Simulation summary

compound, space group, functional, result
La2AgZn2, P4/mbm, r2SCAN meta-GGA, first-neighbor distance r(Zn–Zn) 2.72 Å; minimum Ag–Zn interatomic distance 2.81 Å; minimum La–Zn interatomic distance 3.14 Å
RhNi6Cr, "P-6m2, no. 187", r2SCAN meta-GGA, first-neighbor distance r(Ni–Ni) 2.45 Å; minimum Cr–Ni interatomic distance 2.53 Å; minimum Ni–Rh interatomic distance 2.53 Å
Rh2SrSi9, "C2/c, no. 15", r2SCAN meta-GGA, first-neighbor distance r(Si–Si) 2.34 Å; minimum Rh–Si interatomic distance 2.39 Å; minimum Sr–Si interatomic distance 3.19 Å
ZnRb6Te4, "P6_3mc, no. 186", r²SCAN+rVV10, minimum Zn–Te interatomic distance 2.73 Å; minimum Rb–Te interatomic distance 3.58 Å
CuCoYSi2, "I-4m2, no. 119", r2SCAN meta-GGA, minimum Co–Si interatomic distance 2.34 Å; minimum Cu–Si interatomic distance 2.34 Å; minimum Y–Si interatomic distance 3.02 Å
Au2Y7S2, "Imm2, no. 44", r2SCAN meta-GGA, minimum Y–S interatomic distance 2.85 Å; minimum Y–Au interatomic distance 2.88 Å
ReTl2Br4Cl2, "C2/m, no. 12", r²SCAN+rVV10, minimum Re–Cl interatomic distance 2.35 Å; minimum Re–Br interatomic distance 2.51 Å; minimum Tl–Cl interatomic distance 3.26 Å
Nb6InBi, Pm-3, r2SCAN meta-GGA, first-neighbor distance r(Nb–Nb) 2.66 Å; minimum Nb–Bi interatomic distance 2.98 Å; minimum Nb–In interatomic distance 2.98 Å
Al3CuNb2, "R-3m, no. 166", r2SCAN meta-GGA, minimum Cu–Al interatomic distance 2.48 Å; first-neighbor distance r(Nb–Nb) 2.90 Å
Cu2V3, "I4/mmm, no. 139", r2SCAN meta-GGA, first-neighbor distance r(Cu–Cu) 2.49 Å; first-neighbor distance r(V–V) 2.56 Å
Zn3PdSc4, "P4/mmm, no. 123", r2SCAN meta-GGA, minimum Sc–Pd interatomic distance 2.85 Å; minimum Sc–Zn interatomic distance 2.87 Å
Ru3CuAl4, Pmmm, r2SCAN meta-GGA, minimum Ru–Al interatomic distance 2.48 Å; minimum Cu–Al interatomic distance 2.57 Å